Computed values

When S on O's site next to S on O's site in alpha-quartz SiO2 [P3221] (charge +1, spin 1/2, about C2 symmetry, nucleus: Si with 3 O at 1.59 to 1.60 Å and 1 S at 2.15 Å, 2.15 Å from the atom with the most spin, mean of 2 alike) is calculated with HSE (remark: the isotropic part lacks core polarization), the smallest-magnitude principal value of the ²⁹Si hyperfine tensor is 1.61 MHz, the intermediate-magnitude principal value of the ²⁹Si hyperfine tensor is -1.63 MHz and the largest-magnitude principal component of A(²⁹Si) is 2.01 MHz. We ran binary-encounter-Bethe (BEB) theory on Hartree-Fock orbitals with an ωB97M-V threshold on gaseous AlCl2(OMe) (name: dichloro(methoxo)aluminium) (remark: this method missed its lab check) and found that its maximum of the total ionization cross section σ_ion(E) for electron collisions is 12.5 Å².